First-principles data

- the intermediate in the aqueous cleavage of the Si-Si bond of SiH(OH)-SiH2 in the ring SiH(OH)(SiH2)4 (a cluster model of amorphous silicon) by water, 3 further explicit waters, in pure water, direct path with no adduct; at this point: with the bond broken and a new group on the center: ωB97M-V/SMD//B3LYP-D4 intrinsic atomic orbital (IAO) charge on the Si center 1.21 e, IAO charge q(Si) of the leaving atom -0.30 e
- second intermediate in the aqueous cleavage of the Si-Si bond of Si(SiH3)2(OH)-SiH3 (a cluster model of silicon) by OH⁻, 1 further explicit water, etchant at 1 mol/L, associative path; at this point: with the bond broken and a new group on the center: ωB97M-V/SMD//B3LYP-D4 intrinsic atomic orbital (IAO) charge on the Si center 1.06 e, IAO charge q(Si) of the leaving atom -0.26 e
- third transition state in the aqueous cleavage of the Si-Si bond of SiH2F-SiH3 (a cluster model of silicon) by HF2⁻, 3 further explicit waters, etchant at 1 mol/L, associative path; at this point: Si-F forms and H transfer: ωB97M-V/SMD//B3LYP-D4 intrinsic atomic orbital (IAO) charge on the Si center 1.49 e, IAO charge q(Si) of the leaving atom -0.28 e, Wiberg bond index of the forming Si–F bond 0.13
- the third transition state in the aqueous cleavage of the Si-Si bond of SiH2(OH)-Si(SiH3)3 (a cluster model of silicon) by HF, 3 further explicit waters, etchant at 1 mol/L, associative path; at this point: H transfer: ωB97M-V/SMD//B3LYP-D4 intrinsic atomic orbital (IAO) charge on the Si center 1.45 e, IAO charge q(Si) of the leaving atom -0.44 e